Computed values

fourth transition state in the aqueous oxidation of the Cd-S bond of Cd(OH)(H2O)2-SH (a cluster model of CdS) by Br2, 3 further explicit waters, etchant at 1 mol/L, multistep oxidation; at this point: Cd-O forms and Cd-S breaks
functional: ωB97M-V/SMD//B3LYP-D4
Cd-S Wiberg bond order (bond to the leaving group): 0.06
intrinsic atomic orbital charge on the central Cd: 1.50 e
intrinsic atomic orbital charge on the leaving S: -0.58 e
Cd-O Wiberg bond order (forming bond): 0.07